crystal	system	method	remark	result
a-In–Ga–Zn–O with cation ratio In:Ga:Zn = 5:1:3	O atom (neighbours Ga at 1.82 Å (which has 4 O), Zn at 1.99 Å (4 O), In at 2.10 Å (5 O); 2.57 Å from the defect) at an O vacancy (charge +2; the missing O was bonded to 2 In and 1 Ga; nearest metals In at 1.4 Å, In at 2.5 Å, Zn at 2.9 Å, Ga at 3.0 Å and Zn at 3.3 Å)	LAK on r²SCAN geometries	such values missed their lab check; a learned potential made the glass; includes a lasting rearrangement of the glass	electric quadrupole coupling constant C_Q of the O-17 nucleus 5.64 MHz; asymmetry parameter of the nuclear quadrupole interaction 0.23
amorphous In-Ga-Zn oxide (In:Ga:Zn = 5:1:6)	O atom (bonded to 1 In, 1 Ga and 2 Zn at 1.86 to 2.18 Å), defect-free, quenched sample 5	r²SCAN with semicore states	such values missed their lab check; a learned potential made the glass	electric quadrupole coupling constant C_Q of the O-17 nucleus 3.18 MHz
a-In-Zn-O (cation ratio In:Zn = 2:1)	O atom (bonded to 2 In and 1 Zn at 1.86 to 2.09 Å), quenched sample no. 7, free of defects	r²SCAN with semicore states	such values missed their lab check; a learned potential made the glass	electric quadrupole coupling constant C_Q of the O-17 nucleus 4.72 MHz
a-Ga-Zn-O (cation ratio Ga:Zn = 1:5)	O atom (bonded to 4 Zn; 3.82 Å from the defect) at interstitial H (charge -1; as a hydroxyl; nearest metals Zn at 2.3 Å, Zn at 2.3 Å, Zn at 2.4 Å, Zn at 2.6 Å and Zn at 2.9 Å)	HSE06 on r²SCAN geometries	such values missed their lab check; a learned potential made the glass; it may ionize in a larger cell; metals trap two of the electrons, and in HSE06 such forms are almost never as stable as charge +1; includes a lasting rearrangement of the glass; the sign means little, as η is near 1	electric quadrupole coupling constant C_Q of the O-17 nucleus -1.71 MHz
amorphous In-Ga-Zn oxide (In:Ga:Zn = 1:3:6)	O atom (bonded to 1 In, 1 Ga and 1 Zn; 3.22 Å from the defect) at an O vacancy (charge 0; the missing O was bonded to 1 Ga and 2 Zn; nearest metals Zn at 1.3 Å, Ga at 1.6 Å, Ga at 2.8 Å, Zn at 2.9 Å and Zn at 3.4 Å)	LAK on r²SCAN geometries	such values missed their lab check; a learned potential made the glass	electric quadrupole coupling constant C_Q of the O-17 nucleus 4.23 MHz
a-Ga-Zn-O (cation ratio Ga:Zn = 5:1)	O atom (bonded to 3 Ga; 3.65 Å from the defect) at an O vacancy (charge +2; the missing O was bonded to 3 Ga; nearest metals Ga at 2.2 Å, Ga at 2.3 Å, Ga at 2.4 Å, Ga at 2.9 Å and Ga at 3.3 Å)	HSE06 on r²SCAN geometries	such values missed their lab check; a learned potential made the glass	electric quadrupole coupling constant C_Q of the O-17 nucleus 6.09 MHz
a-Ga-Zn-O (cation ratio Ga:Zn = 2:1)	O atom (bonded to 1 Ga and 2 Zn; 3.78 Å from the defect) at an O vacancy (charge 0; the missing O was bonded to 2 Ga and 1 Zn; nearest metals Ga at 1.5 Å, Ga at 1.6 Å, Zn at 3.3 Å, Ga at 3.3 Å and Ga at 3.5 Å)	DFT-r2SCAN	such values missed their lab check; a learned potential made the glass; the sign means little, as η is near 1	electric quadrupole coupling constant C_Q of the O-17 nucleus 4.40 MHz; asymmetry parameter of the nuclear quadrupole interaction 0.99
a-In-Zn-O (cation ratio In:Zn = 5:1)	O atom (bonded to 3 In and 1 Zn; to 1 In and 3 Zn without the defect; 1.55 Å from the defect) at interstitial H (charge -1; as a hydroxyl; nearest metals Zn at 2.4 Å, Zn at 2.4 Å, Zn at 2.5 Å, In at 2.5 Å and In at 3.1 Å)	HSE06 on r²SCAN geometries	such values missed their lab check; a learned potential made the glass; metals trap two of the electrons, and in HSE06 such forms are almost never as stable as charge +1; includes a lasting rearrangement of the glass	electric quadrupole coupling constant C_Q of the O-17 nucleus 1.88 MHz
a-In–Ga–Zn–O with cation ratio In:Ga:Zn = 2:3:1	O atom (bonded to 3 In and 1 Ga; 2.56 Å from the defect) at an O vacancy holding two H (charge 0; as two H on metals; the missing O was bonded to 1 In and 2 Ga; nearest metals Ga at 2.0 Å, In at 2.1 Å, Ga at 2.5 Å, In at 3.0 Å and Ga at 3.4 Å)	LAK on r²SCAN geometries	such values missed their lab check; a learned potential made the glass	electric quadrupole coupling constant C_Q of the O-17 nucleus -1.45 MHz
a-In-Zn-O (cation ratio In:Zn = 1:1)	O atom (bonded to 2 In and 2 Zn; 3.25 Å from the defect) at an O vacancy (charge +2; the missing O was bonded to 1 In and 2 Zn; nearest metals Zn at 2.0 Å, In at 2.1 Å, Zn at 2.4 Å, Zn at 3.4 Å and Zn at 3.4 Å)	DFT-r2SCAN	such values missed their lab check; a learned potential made the glass; includes a lasting rearrangement of the glass	electric quadrupole coupling constant C_Q of the O-17 nucleus 0.76 MHz; asymmetry parameter of the nuclear quadrupole interaction 0.76
a-In-Ga-O (cation ratio In:Ga = 1:2)	O atom (bonded to 2 In and 2 Ga; 3.31 Å from the defect) at an O vacancy (charge 0; the missing O was bonded to 2 In and 1 Ga; nearest metals In at 1.6 Å, Ga at 1.8 Å, In at 2.7 Å, Ga at 3.0 Å and Ga at 3.3 Å)	DFT-r2SCAN	such values missed their lab check; a learned potential made the glass	electric quadrupole coupling constant C_Q of the O-17 nucleus 1.61 MHz; asymmetry parameter of the nuclear quadrupole interaction 0.64
a-Ga2O3	O atom (bonded to 2 Ga; to 3 Ga without the defect; 3.00 Å from the defect) at an O vacancy holding two H (charge +2; as one H on metal and a hydroxyl; the missing O was bonded to 3 Ga; nearest metals Ga at 1.8 Å, Ga at 1.9 Å, Ga at 2.3 Å, Ga at 3.0 Å and Ga at 3.7 Å)	DFT-r2SCAN	such values missed their lab check; a learned potential made the glass	electric quadrupole coupling constant C_Q of the O-17 nucleus 4.54 MHz; asymmetry parameter of the nuclear quadrupole interaction 0.51
a-In–Ga–Zn–O with cation ratio In:Ga:Zn = 4:2:3	O atom (bonded to 1 In, 1 Ga and 2 Zn; 2.97 Å from the defect) at an O vacancy (charge 0; the missing O was bonded to 1 In, 1 Ga and 1 Zn; nearest metals Ga at 1.7 Å, Zn at 1.9 Å, In at 2.4 Å, Zn at 3.0 Å and Zn at 3.5 Å)	HSE06 on r²SCAN geometries	such values missed their lab check; a learned potential made the glass	electric quadrupole coupling constant C_Q of the O-17 nucleus 3.08 MHz
a-In–Ga–Zn–O with cation ratio In:Ga:Zn = 1:2:1	O atom (bonded to 2 In, 1 Ga and 1 Zn; 3.61 Å from the defect) at an O vacancy (charge +2; the missing O was bonded to 1 In, 1 Ga and 1 Zn; nearest metals Zn at 2.4 Å, Ga at 2.8 Å, In at 2.9 Å, Ga at 3.1 Å and Ga at 3.2 Å)	LAK on r²SCAN geometries	such values missed their lab check; a learned potential made the glass	electric quadrupole coupling constant C_Q of the O-17 nucleus 5.18 MHz
a-In–Ga–Zn–O with cation ratio In:Ga:Zn = 2:1:1	O atom (bonded to 3 In and 1 Zn at 2.05 to 2.23 Å), quenched sample no. 8, free of defects	LAK on r²SCAN geometries	such values missed their lab check; a learned potential made the glass	electric quadrupole coupling constant C_Q of the O-17 nucleus -1.87 MHz
a-Ga-Zn-O (cation ratio Ga:Zn = 1:1)	O atom (neighbours Ga at 1.84 Å (which has 3 O), Ga at 1.90 Å (4 O), Zn at 1.96 Å (4 O); 2.84 Å from the defect) at an O vacancy holding one H (charge +1; as H on metal; the missing O was bonded to 1 Ga and 3 Zn; nearest metals Ga at 1.9 Å, Zn at 2.1 Å, Zn at 2.7 Å, Ga at 2.8 Å and Zn at 3.1 Å)	DFT-r2SCAN	such values missed their lab check; a learned potential made the glass	electric quadrupole coupling constant C_Q of the O-17 nucleus 5.78 MHz; asymmetry parameter of the nuclear quadrupole interaction 0.54
amorphous In-Ga oxide (In:Ga = 3:1)	O atom (bonded to 2 In and 2 Ga at 1.88 to 2.29 Å), defect-free, quenched sample 6	r²SCAN with semicore states	such values missed their lab check; a learned potential made the glass; the sign means little, as η is near 1	electric quadrupole coupling constant C_Q of the O-17 nucleus -2.71 MHz
a-In–Ga–Zn–O with cation ratio In:Ga:Zn = 1:3:2	O atom (bonded to 2 In and 1 Zn at 1.86 to 2.09 Å), quenched sample no. 6, free of defects	r²SCAN with semicore states	such values missed their lab check; a learned potential made the glass	electric quadrupole coupling constant C_Q of the O-17 nucleus 4.25 MHz
a-In-Ga-O (cation ratio In:Ga = 2:1)	O atom (bonded to 2 In and 1 Ga; 3.57 Å from the defect) at an O vacancy (charge +2; the missing O was bonded to 4 In; nearest metals In at 2.2 Å, In at 2.4 Å, In at 2.6 Å, In at 2.7 Å and In at 3.5 Å)	HSE06 on r²SCAN geometries	such values missed their lab check; a learned potential made the glass	electric quadrupole coupling constant C_Q of the O-17 nucleus 5.82 MHz
a-In–Ga–Zn–O with cation ratio In:Ga:Zn = 1:4:1	O atom (bonded to 1 In and 2 Ga; 3.61 Å from the defect) at an O vacancy holding one H (charge +1; as H on metal; the missing O was bonded to 1 In and 2 Ga; nearest metals Ga at 2.0 Å, In at 2.1 Å, Ga at 2.2 Å, Ga at 3.1 Å and In at 3.6 Å)	HSE06 on r²SCAN geometries	such values missed their lab check; a learned potential made the glass	electric quadrupole coupling constant C_Q of the O-17 nucleus 4.79 MHz
a-In-Ga-O (cation ratio In:Ga = 1:1)	O atom (bonded to 1 In and 2 Ga; 2.91 Å from the defect) at an O vacancy with one H 2.1 Å away (charge -1; as H on metal; the missing O was bonded to 3 Ga; the metals nearest to the vacant site are Ga at 1.7 Å, In at 1.7 Å, Ga at 2.7 Å, Ga at 3.3 Å and Ga at 3.4 Å)	DFT-r2SCAN	such values missed their lab check; a learned potential made the glass; metals trap two of the electrons, and in HSE06 such forms are almost never as stable as charge +1; includes a lasting rearrangement of the glass	electric quadrupole coupling constant C_Q of the O-17 nucleus 5.49 MHz; asymmetry parameter of the nuclear quadrupole interaction 0.28
a-In–Ga–Zn–O with cation ratio In:Ga:Zn = 2:1:2	O atom (bonded to 1 In and 3 Zn at 1.91 to 2.06 Å), quenched sample no. 6, free of defects	LAK on r²SCAN geometries	such values missed their lab check; a learned potential made the glass	electric quadrupole coupling constant C_Q of the O-17 nucleus 2.67 MHz
amorphous In-Ga-Zn oxide (In:Ga:Zn = 1:1:2)	O atom (bonded to 1 Ga and 3 Zn; 2.92 Å from the defect) at an O vacancy holding one H (charge +1; as H on metal; the missing O was bonded to 2 Ga and 1 Zn; nearest metals Ga at 1.8 Å, Zn at 2.2 Å, Ga at 2.9 Å, Zn at 3.1 Å and Zn at 3.2 Å)	HSE06 on r²SCAN geometries	such values missed their lab check; a learned potential made the glass; includes a lasting rearrangement of the glass; the sign means little, as η is near 1	electric quadrupole coupling constant C_Q of the O-17 nucleus 2.60 MHz
a-In-Ga-O (cation ratio In:Ga = 1:5)	O atom (bonded to 2 In and 2 Ga at 1.89 to 2.29 Å), quenched sample no. 6, free of defects	r²SCAN with semicore states	such values missed their lab check; a learned potential made the glass	electric quadrupole coupling constant C_Q of the O-17 nucleus -2.10 MHz